r²SCAN+rVV10 shifted to the HSE06 gap predicts that C$_{17}$H$_{40}$N$_{8}$O$_{10}$ (C2, #5) has an index of refraction at 12° to the a-axis for a wavelength of 589 nm of 1.56, an index of refraction along b at a wavelength of 589 nm of 1.60 and a principal refractive index at 589 nm (axis inclined 22° to c) of 1.64.
r²SCAN shifted to the HSE06 gap gives Ag1 Cr1 Hf1 S4 (Cm, #8) an index of refraction at 5° to the a-axis for a wavelength of 589 nm of 3.22, a RI at 589 nm (close to the ab-plane normal) of 3.58 and an index of refraction along b at a wavelength of 589 nm of 3.64.
r²SCAN+U shifted to the HSE06 gap gives thortveitite-type Mn$_{2}$P$_{2}$O$_{7}$ (C2/m, #12) a principal refractive index at 589 nm (axis inclined 17° to c) of 1.69, an index of refraction at 30° to the a-axis for a wavelength of 589 nm of 1.71 and an index of refraction along b at a wavelength of 589 nm of 1.71. In the lab, it shows a refractive index of 1.695 (at 589 nm).
r²SCAN shifted to the HSE06 gap predicts that Ba3 Mo1 O8 Ti1 (R3m, #160) has a refractive index perpendicular to the c axis at 589 nm of 1.98 and a real part of the refractive index for E ∥ c at 589 nm of 2.00.
r²SCAN shifted to the HSE06 gap predicts that Ag5 F8 Pd1 (I$\bar{4}$, #82) has a refractive index perpendicular to the c axis at 589 nm of 0.88 and a real part of the refractive index for E ∥ c at 589 nm of 1.18.
r²SCAN shifted to the HSE06 gap gives AcZnGeH (P3m1) a refractive index perpendicular to the c axis at 589 nm of 6.57 and a real part of the refractive index for E ∥ c at 589 nm of 6.91.
r²SCAN+rVV10 shifted to the HSE06 gap predicts that Bi2 Ca4 O1 (P2$_{1}$/m, #11) has a RI at 589 nm (close to the ab-plane normal) of 3.73, an index of refraction along b at a wavelength of 589 nm of 3.72 and an index of refraction at 6° to the a-axis for a wavelength of 589 nm of 4.08.
r²SCAN+rVV10 shifted to the HSE06 gap predicts that Br6 Np1 Tl1 (R$\bar{3}$, #148) has a refractive index perpendicular to the c axis at 589 nm of 2.26 and a real part of the refractive index for E ∥ c at 589 nm of 2.44.
r²SCAN shifted to the HSE06 gap gives ε-Ag2V4O11 (C2/m) a real part of the refractive index for E ∥ c at 589 nm of 2.72, an index of refraction along b at a wavelength of 589 nm of 2.74 and a n(589 nm) for E ⊥ bc of 3.02.
r²SCAN+rVV10 shifted to the HSE06 gap gives Pt1 Rb2 Se2 (Immm, #71) a refractive index for 589 nm light polarised parallel to the a-axis of 2.92, an index of refraction along b at a wavelength of 589 nm of 2.52 and a real part of the refractive index for E ∥ c at 589 nm of 2.08.
r²SCAN+U shifted to the HSE06 gap gives Cr1 Mo1 O6 Sn1 (P4$_{2}$nm, #102) a refractive index perpendicular to the c axis at 589 nm of 2.57 and a real part of the refractive index for E ∥ c at 589 nm of 2.84.
r²SCAN+rVV10 shifted to the HSE06 gap gives TaC$_{2}$H$_{6}$TeCl$_{5}$ (Cmc2$_{1}$, #36) a refractive index for 589 nm light polarised parallel to the a-axis of 2.13, an index of refraction along b at a wavelength of 589 nm of 2.07 and a real part of the refractive index for E ∥ c at 589 nm of 2.07.